BiSb$_3$Te$_6$ (Cm, No. 8) ((100) in-plane biaxial strain of +1%) was studied in PBE+D3(BJ), where its lattice constant a equals 15.10 Å, its lattice constant b equals 4.301 Å, its lattice constant c equals 9.767 Å, its density equals 7.043 g/cm³, its mean distance to the nearest neighbour equals 2.914 Å and its shortest distance from Sb to its first shell of neighbours equals 2.873 Å.
Within GGA-PBE, WTiSi$_4$ (Amm2, No. 38) is found to have a lattice constant a of 3.894 Å, a lattice constant b of 3.381 Å, a lattice constant c of 12.91 Å, a density of 6.721 g/cm³, a mean distance to the nearest neighbour of 2.569 Å and a shortest distance from Ti to its first shell of neighbours of 2.634 Å.
Within r2SCAN+rVV10, GaBAsP (R3m, No. 160) (-0.75% strain applied along the [1-100] axis) is found to have a lattice constant a of 3.590 Å, a lattice constant c of 17.91 Å, a density of 4.625 g/cm³, a mean distance to the nearest neighbour of 2.088 Å, a shortest distance from As to its first shell of neighbours of 2.175 Å and a longest distance from As to its first shell of neighbours of 2.430 Å.
Within GGA-PBEsol, ordered CdS$_{0.5}$Te$_{0.5}$ (P3m1, No. 156) ((0001) in-plane biaxial strain of +1.5%) is found to have a lattice constant a of 4.402 Å, a lattice constant c of 7.034 Å, a density of 5.407 g/cm³, a mean distance to the nearest neighbour of 2.604 Å, a shortest distance from Cd to its first shell of neighbours of 2.520 Å and a longest distance from Cd to its first shell of neighbours of 2.809 Å.
Within GGA-PBE, ordered In$_{0.5}$Ga$_{1.5}$O$_3$ (Cm, No. 8) (-2% strain applied along the [100] axis) is found to have a lattice constant a of 12.55 Å, a lattice constant b of 3.196 Å, a lattice constant c of 6.046 Å, a density of 5.901 g/cm³, a mean distance to the nearest neighbour of 1.908 Å and a shortest distance from O to its first shell of neighbours of 1.844 Å.
Within GGA-PBEsol, MoW$_2$O$_9$ (Cmmm, No. 65) ((100) in-plane biaxial strain of -1.5%) is found to have a lattice constant a of 7.417 Å, a lattice constant b of 12.58 Å, a lattice constant c of 3.735 Å, a density of 5.793 g/cm³, a mean distance to the nearest neighbour of 1.879 Å and a shortest distance from O to its first shell of neighbours of 1.867 Å.
AlGeSiO6 (P2) (+0.8% biaxial strain in the (001) plane) was studied in LDA, where its lattice constant a equals 5.242 Å, its lattice constant b equals 5.968 Å, its lattice constant c equals 5.195 Å, its density equals 2.603 g/cm³, its mean distance to the nearest neighbour equals 1.664 Å and its shortest distance from Ge to its first shell of neighbours equals 1.726 Å.
ordered Mg$_{0.2}$Hg$_{0.4}$Zn$_{0.4}$O (C2/m, No. 12) was studied in GGA-PBE, where its lattice constant a equals 10.30 Å, its lattice constant b equals 4.546 Å, its lattice constant c equals 7.126 Å, its density equals 8.666 g/cm³, its mean distance to the nearest neighbour equals 2.158 Å and its β of the conventional cell equals 133.1 °.
Within GGA-PBE, La2MnAlO6 (P4/mmm) is found to have a lattice constant a of 3.866 Å, a lattice constant c of 7.670 Å, a density of 6.603 g/cm³, a mean distance to the nearest neighbour of 2.073 Å, a shortest distance from Al to its first shell of neighbours of 1.876 Å and a longest distance from Al to its first shell of neighbours of 1.933 Å.
Within GGA-PBE, ordered Co$_2$Hf$_{0.5}$Zr$_{0.5}$Si$_2$ (Cmmm, No. 65) (-3% strain applied along the [010] axis) is found to have a lattice constant a of 5.334 Å, a lattice constant b of 9.347 Å, a lattice constant c of 5.335 Å, a density of 7.713 g/cm³, a mean distance to the nearest neighbour of 2.363 Å and a shortest distance from Zr to its first shell of neighbours of 2.904 Å.
Within GGA-PBEsol, CsCl-type AlRh (pressurized to 2.5 GPa) is found to have a lattice constant a of 2.961 Å, a density of 8.307 g/cm³, a mean distance to the nearest neighbour of 2.564 Å, a shortest distance from Rh to its first shell of neighbours of 2.564 Å, a longest distance from Rh to its first shell of neighbours of 2.564 Å and a change in volume of -1.130 %. Experimentally, AlRh (CsCl type, Pm-3m) at ambient pressure has a = 2.99 Å. Experimentally, AlRh (Pm-3m) at ambient pressure has a density of 8.1 g/cm³ (X-ray).
Sr3VMnO8 (R3m) (+1% biaxial strain in the (0001) plane) was studied in GGA-PBEsol, where its lattice constant a equals 5.591 Å, its lattice constant c equals 19.98 Å, its density equals 4.575 g/cm³, its mean distance to the nearest neighbour equals 1.873 Å, its shortest distance from V to its first shell of neighbours equals 1.691 Å and its longest distance from V to its first shell of neighbours equals 1.717 Å.
Within GGA-PBE, In$_2$Ag (R3m, No. 160) (pressurized to 1.5 GPa) is found to have a lattice constant a of 3.374 Å, a lattice constant c of 21.02 Å, a density of 8.114 g/cm³, a mean distance to the nearest neighbour of 2.952 Å, a shortest distance from In to its first shell of neighbours of 2.950 Å and a longest distance from In to its first shell of neighbours of 3.374 Å.
Within GGA-PBEsol, W$_2$CrCN$_2$ (Amm2, No. 38) is found to have a lattice constant a of 2.762 Å, a lattice constant b of 2.828 Å, a lattice constant c of 14.57 Å, a density of 13.41 g/cm³, a mean distance to the nearest neighbour of 2.123 Å and a shortest distance from C to its first shell of neighbours of 2.158 Å.
Ag3Cd (P63/mmc) (-1.5% uniaxial strain along [0001]) was studied in GGA-PBEsol, where its lattice constant a equals 5.830 Å, its lattice constant c equals 4.682 Å, its density equals 10.51 g/cm³, its mean distance to the nearest neighbour equals 2.879 Å, its shortest distance from Cd to its first shell of neighbours equals 2.892 Å and its longest distance from Cd to its first shell of neighbours equals 2.915 Å.
TiF$_2$Br$_2$ (Cmmm, No. 65) was studied in PBE+D3(BJ), where its lattice constant a equals 3.911 Å, its lattice constant b equals 16.06 Å, its lattice constant c equals 3.907 Å, its density equals 3.324 g/cm³, its mean distance to the nearest neighbour equals 2.133 Å and its shortest distance from Ti to its first shell of neighbours equals 1.953 Å.
InGa2AlO6 (R3) (-3% biaxial strain in the (0001) plane) was studied in GGA-PBEsol, where its lattice constant a equals 4.926 Å, its lattice constant c equals 13.97 Å, its density equals 6.402 g/cm³, its mean distance to the nearest neighbour equals 1.907 Å, its shortest distance from O to its first shell of neighbours equals 1.882 Å and its longest distance from O to its first shell of neighbours equals 2.241 Å.
Within r²SCAN, B2 CoAl (Pm-3m) (at 3 GPa) is found to have a lattice constant a of 2.808 Å, a density of 6.447 g/cm³, a mean distance to the nearest neighbour of 2.431 Å, a shortest distance from Co to its first shell of neighbours of 2.431 Å, a longest distance from Co to its first shell of neighbours of 2.431 Å and a change in volume of -1.446 %. In the lab, CoAl (B2, Pm-3m) at ambient pressure shows a = 2.863 Å. In the lab, CoAl (Pm-3m) at ambient pressure shows a density of 6.07 g/cm³ (pycnometric).
Within r²SCAN, Mg$_2$GeO$_4$ (P-3m1, No. 164) (-1.6% strain applied along the [11-20] axis) is found to have a lattice constant a of 5.986 Å, a lattice constant c of 4.949 Å, a density of 4.051 g/cm³, a mean distance to the nearest neighbour of 1.845 Å, a shortest distance from O to its first shell of neighbours of 1.735 Å and a longest distance from O to its first shell of neighbours of 1.782 Å. When unstrained Mg2GeO4 (orthorhombic, Pnma) is measured, the density is 4.02 g/cm³.
TiBiO$_3$ (R3m, No. 160) (pressurized to 2.5 GPa) was studied in GGA-PBEsol, where its lattice constant a equals 5.540 Å, its lattice constant c equals 6.837 Å, its density equals 8.357 g/cm³, its mean distance to the nearest neighbour equals 2.039 Å and its mean distance from the Ti site to its 6 nearest neighbours equals 1.967 Å.
Within PBE+D3(BJ), NiSbTe$_4$ (P2/m, No. 10) ((010) in-plane biaxial strain of -1.6%) is found to have a lattice constant a of 5.174 Å, a lattice constant b of 4.046 Å, a lattice constant c of 7.288 Å, a density of 7.527 g/cm³, a mean distance to the nearest neighbour of 2.685 Å and a shortest distance from Sb to its first shell of neighbours of 2.968 Å.
GaAlO3 (R3m) (-2% uniaxial strain along [1-100]) was studied in PBE+D3(BJ), where its lattice constant a equals 2.979 Å, its lattice constant c equals 19.98 Å, its density equals 4.630 g/cm³, its mean distance to the nearest neighbour equals 1.848 Å, its shortest distance from Ga to its first shell of neighbours equals 1.834 Å and its longest distance from Ga to its first shell of neighbours equals 1.840 Å.
ordered Ta$_{0.5}$Nb$_{0.5}$O$_2$ (Pmmm, No. 47) (pressurized to 9 GPa) was studied in r²SCAN, where its lattice constant a equals 2.845 Å, its lattice constant b equals 6.936 Å, its lattice constant c equals 6.942 Å, its density equals 8.190 g/cm³, its mean distance to the nearest neighbour equals 1.981 Å and its shortest distance from O to its first shell of neighbours equals 1.959 Å.
Sr$_3$SiS (P3m1, No. 156) was studied in GGA-PBEsol, where its lattice constant a equals 4.833 Å, its lattice constant c equals 8.200 Å, its density equals 3.233 g/cm³, its mean distance to the nearest neighbour equals 3.015 Å, its shortest distance from S to its first shell of neighbours equals 2.987 Å and its longest distance from S to its first shell of neighbours equals 3.068 Å.